We ran r2SCAN on a Ga atom (bonded to 4 O at 1.83 to 1.88 Å) in a-InGaZnO4 (cooling rate 270 K/ps) (defect-free, quenched sample 2) (remark: such values missed their lab check; a learned potential made the glass) and found that its NQCC C_Q for Ga-71 is -9.1 MHz and its ηQ is 0.70.

When a Ga atom (bonded to 4 O; 2.80 Å from the defect) at an O vacancy (charge +2; the missing O was bonded to 1 In and 2 Ga; nearest metals Ga at 2.3 Å, In at 2.3 Å, Ga at 2.8 Å, Ga at 3.2 Å and Ga at 3.2 Å) in a-InGaZnO (In:Ga:Zn = 1:3:2) is calculated with r2SCAN (remark: such values missed their lab check; a learned potential made the glass), the NQCC C_Q for Ga-71 is -8.6 MHz and the ηQ is 0.72.

When a Ga atom (bonded to 4 O; 3.22 Å from the defect) at interstitial H (charge -1; as H on metal; nearest metals In at 1.7 Å, Zn at 2.8 Å, In at 3.1 Å, Ga at 3.2 Å and Ga at 3.2 Å) in amorphous In-Ga-Zn oxide (In:Ga:Zn = 3:2:1) is calculated with r2SCAN (remark: such values missed their lab check; a learned potential made the glass; usually not the lowest form at this charge), the NQCC C_Q for Ga-71 is -19.1 MHz and the ηQ is 0.78.

When a Ga atom (bonded to 5 O; 3.79 Å from the defect) at interstitial H (charge -1; as H on metal; nearest metals Ga at 1.5 Å, Ga at 2.3 Å, Ga at 3.0 Å, Ga at 3.4 Å and Ga at 3.5 Å) in a-Ga2O3 is calculated with HSE06 on r2SCAN geometries (remark: such values missed their lab check; a learned potential made the glass; usually not the lowest form at this charge; includes a lasting rearrangement of the glass; the sign means little, as η is near 1), the NQCC C_Q for Ga-71 is 15.8 MHz.

We ran r2SCAN on a Ga atom (bonded to 4 O; 3.74 Å from the defect) at an O vacancy (charge 0; the missing O was bonded to 1 Ga and 2 Zn; nearest metals Ga at 1.6 Å, Zn at 1.6 Å, Zn at 2.8 Å, Zn at 3.0 Å and Zn at 3.3 Å) in a-InGaZnO (In:Ga:Zn = 2:1:1) (remark: such values missed their lab check; a learned potential made the glass) and found that its NQCC C_Q for Ga-71 is -7.4 MHz and its ηQ is 0.58.